PBEsol on HSE06 geometries run on diamond cubic Si in Fd-3m, Au on Si's site next to Sn on Si's site, charge +1, spin 1, about C3v symmetry, nucleus: Si with 4 Si at 2.34 to 2.36 Å, 3.91 Å from the atom with the most spin, mean of 6 alike (remark: the ground state is unsure) finished: integrated spin magnetization in the atom's Voronoi volume = 0.037 electrons
PBEsol on HSE06 geometries run on HfZrO4 in Pc, no. 7, N atom occupying an O lattice site adjacent to a La atom occupying a Zr lattice site, polar orthorhombic phase, Hf and Zr in alternate (001) planes, charge +1, spin 1/2, on the O site with 2 Hf and 2 Zr at a mean 2.19 Å, about C1 symmetry, nucleus: Zr with 6 O at 1.97 to 2.25 Å and 1 N at 2.17 Å, 2.17 Å from the atom with the most spin finished: integrated spin magnetization in the atom's Voronoi volume = -0.005 electrons
r2SCAN on HSE06 geometries run on diamond (C), C interstitial adjacent to substitutional Al, charge -2, spin 1/2, about Cs symmetry, nucleus: C with 3 C at 1.32 to 1.40 Å, part of the defect and with the most spin finished: integrated spin magnetization in the atom's Voronoi volume = 0.657 electrons
r2SCAN on HSE06 geometries run on hexagonal La2O3 in P-3m1, Ge on La's site next to interstitial O, charge +2, spin 1/2, about C1 symmetry, nucleus: La with 7 O at 2.31 to 2.72 Å, 3.64 Å from the atom with the most spin finished: integrated spin magnetization in the atom's Voronoi volume = 0.005 electrons
r2SCAN on HSE06 geometries run on polar orthorhombic HfO2 in Pca21, no. 29, Lu atom occupying a Hf lattice site, charge 0, spin 1/2, about C1 symmetry, nucleus: Hf with 7 O at 2.09 to 2.22 Å, 2.12 Å from the atom with the most spin (remark: a lower, rearranged state exists; the defect's images may have set the spin's place; the electron may be partly the host's own) finished: integrated spin magnetization in the atom's Voronoi volume = -0.008 electrons
DD-PBE0 on HSE06 geometries run on α-quartz SiO2, S atom occupying an O lattice site adjacent to a C atom occupying a Si lattice site, charge -1, spin 1/2, about C1 symmetry, nucleus: Si with 4 O at 1.60 to 1.62 Å, 2.71 Å from the atom with the most spin (remark: a lower, rearranged state exists) finished: integrated spin magnetization in the atom's Voronoi volume = 0.005 electrons
DD-PBE0 on HSE06 geometries run on 4H-SiC, S atom occupying a C lattice site adjacent to an O atom occupying a C lattice site, 4H polytype, charge +1, spin 1/2, on the hexagonal site of C and the hexagonal site of C, about C1 symmetry, nucleus: Si with 3 C at 1.83 to 1.85 Å and 1 S at 2.17 Å, 4.55 Å from the atom with the most spin (remark: probably depends on the cell's size; sensitive to the k-mesh) finished: integrated spin magnetization in the atom's Voronoi volume = 0.011 electrons
PBEsol on HSE06 geometries run on zinc-blende SiGe in F-43m, no. 216, O interstitial defect adjacent to a P atom occupying a Ge lattice site, an ordered alloy, charge 0, spin 1/2, about Cs symmetry, nucleus: Si with 1 P at 2.31 Å and 3 Ge at 2.39 to 2.41 Å, 2.31 Å from the atom with the most spin (remark: this charge is never the stable one; probably depends on the cell's size; sensitive to the k-mesh) finished: integrated spin magnetization in the atom's Voronoi volume = 0.039 electrons